First-principles data

1. MgGeP2 (space group I-42d), Pt substituting for Mg, 1 in 8: PET-OMAD-S (machine-learned potential) substitutional energy 0.83 eV
2. fluorite-type PtAl2 (space group Fm-3m, cubic), substitutional chromium on the platinum site, on 1 of 8 sublattice sites: PET-OMat-S (machine-learned potential) substitutional energy 3.91 eV
3. Pt3Al (space group Pm-3m, cubic), substitutional sodium on the aluminum site, on 1 of 8 sublattice sites: DFT-r2SCAN substitutional energy 2.33 eV
4. CaZn2TeO6 (space group R3), S substituting for O (site 1 of 2), 1 in 24: DFT-r2SCAN (remark: doubtful: the cell isn't fully relaxed) substitutional energy 2.80 eV
5. Hf3Zr2SSe9 (space group P3m1, trigonal), substitutional chlorine on the selenium site (site 1 of 9), on 1 of 36 sublattice sites: PET-OMat-S (machine-learned potential) (remark: doubtful: it includes the strain energy of another functional's geometry) substitutional energy -0.83 eV
6. Mg2Pb2S3Se (space group Pm, monoclinic), substitutional chlorine on the sulfur site (site 3 of 3), on 1 of 12 sublattice sites: TM substitutional energy 0.16 eV
7. A15 Mo3Al (space group Pm-3n), Nb substituting for Al, 1 in 8: optB88-vdW (remark: doubtful: it includes the strain energy of another functional's geometry) substitutional energy 1.52 eV
8. Cs2NiBrCl5 (space group I4mm, tetragonal), substitutional selenium on the bromine site, on 1 of 4 sublattice sites: DFT-r2SCAN (remark: doubtful) substitutional energy 1.84 eV
9. CoAl4 (space group I4/mmm), Si substituting for Al (12-fold site), 1 in 36: optB86b-vdW (remark: doubtful: it includes the strain energy of another functional's geometry) substitutional energy 0.40 eV
10. β1-Cu3Al, substitutional germanium on the aluminum site, on 1 of 8 sublattice sites: DFT-HSE06 (remark: doubtful) substitutional energy 0.75 eV
11. HfRh4Zn2Al (space group P4/mmm, tetragonal), substitutional indium on the aluminum site, on 1 of 4 sublattice sites: GAM (remark: doubtful: it includes the strain energy of another functional's geometry) substitutional energy 1.13 eV
12. YSc2In3N6 (space group Pmmm, orthorhombic), substitutional silicon on the nitrogen site (next to 4 In and 2 Sc), on 1 of 24 sublattice sites: DFT-r2SCAN substitutional energy 5.15 eV
13. rock-salt TiC, substitutional copper on the titanium site, on 1 of 16 sublattice sites: DFT-PBEsol substitutional energy 6.20 eV
14. ZrSiO4 (space group I41/amd), Cd substituting for Si, 1 in 6: DFT-HSE06 (remark: doubtful: it includes the strain energy of another functional's geometry) substitutional energy 12.03 eV
15. SrPdP (space group P63/mmc, hexagonal), substitutional arsenic on the phosphorus site, on 1 of 8 sublattice sites: vdW-DF3-opt1 substitutional energy 0.16 eV
16. PtAuAl4 (space group P4/mmm, tetragonal), substitutional lead on the aluminum site, on 1 of 16 sublattice sites: AM05 (remark: doubtful: it includes the strain energy of another functional's geometry) substitutional energy 1.66 eV
17. Ge3Si (space group P21/m), Ga substituting for Ge (site 4 of 6), 1 in 24: vdW-DF2 (remark: doubtful: it includes the strain energy of another functional's geometry) substitutional energy 0.05 eV
18. Ir2AuZn3 (space group P4/mmm, tetragonal), substitutional indium on the zinc site (next to 4 Au, 4 Ir and 6 Zn), on 1 of 12 sublattice sites: DFT-r2SCAN substitutional energy 0.40 eV
19. TiSn3S7Se (space group R3m, rhombohedral), substitutional chlorine on the sulfur site (site 3 of 3), on 1 of 14 sublattice sites: DFT-HSE06 (remark: doubtful: it includes the strain energy of another functional's geometry) substitutional energy -0.46 eV
20. In2Al2NP3 (space group Pmm2, orthorhombic), substitutional arsenic on the phosphorus site (site 1 of 2), on 1 of 12 sublattice sites: vdW-DF3-opt2 (remark: doubtful: it includes the strain energy of another functional's geometry) substitutional energy 0.32 eV
21. double perovskite Sr2AlTaO6, substitutional mercury on the aluminum site, on 1 of 4 sublattice sites: PET-OMat-S (machine-learned potential) substitutional energy 9.92 eV
22. tilasite (CaMgAsO4F), substitutional germanium on the arsenic site, on 1 of 4 sublattice sites: DFT-PBEsol substitutional energy 1.59 eV
23. FeIrO4 (space group I41md, tetragonal), substitutional gallium on the iron site, on 1 of 4 sublattice sites: r2SCAN+rVV10 (remark: doubtful: the cells may be in different spin or electronic states, so their differences needn't come from the stated change) substitutional energy -1.14 eV
24. Heusler NbCo2Al (space group Fm-3m), Sc substituting for Nb, 1 in 8: r2SCAN+rVV10 (remark: doubtful: it includes the strain energy of another functional's geometry) substitutional energy -0.04 eV
25. ZrTi2N3 (space group P-3m1, trigonal), substitutional oxygen on the nitrogen site (site 4 of 4), on 1 of 24 sublattice sites: DFT-r2SCAN substitutional energy -1.55 eV
26. TaNi3 (space group P63/mmc), Mo substituting for Ta, 1 in 6: optB88-vdW (remark: doubtful: it includes the strain energy of another functional's geometry) substitutional energy 1.19 eV
27. fluorite-type PtSn2, substitutional tantalum on the tin site, on 1 of 16 sublattice sites: DFT-r2SCAN (remark: doubtful) substitutional energy 0.30 eV
28. sillimanite (Al2SiO5), substitutional platinum on the aluminum site (6-fold site), on 1 of 8 sublattice sites: DFT-HSE06 substitutional energy 8.27 eV
29. Nb3WSi2C6 (space group P3m1, trigonal), substitutional gallium on the silicon site (site 1 of 2), on 1 of 6 sublattice sites: DFT-PBEsol substitutional energy 0.64 eV
30. Pd2Si (space group P31m, trigonal), substitutional cobalt on the silicon site (site 2 of 2), on 1 of 9 sublattice sites: DFT-PBEsol substitutional energy 2.87 eV
31. SrPt4P6 (space group C2/c, monoclinic), substitutional yttrium on the strontium site, on 1 of 4 sublattice sites: DFT-PBEsol substitutional energy -0.09 eV
32. Ca2RuZn3 (space group R-3m), Na substituting for Ca, 1 in 8: DFT-PBEsol substitutional energy 0.77 eV